With PET-MAD-S 1.6 (machine-learned potential), we obtain for Fr2Na3Br5 [C2/m] (remark: without LO-TO splitting) a highest zone-center phonon frequency of 161 cm⁻¹. With SevenNet-0 (machine-learned potential), we obtain for tetragonal Sr₂SbBr [#141] a volume of 36.3 Å³ per atom.